Simulation summary

VTe (Cmcm), -1.2% uniaxial strain along [100]
functional: DFT-LDA
net magnetic moment: 0.0 μB per atom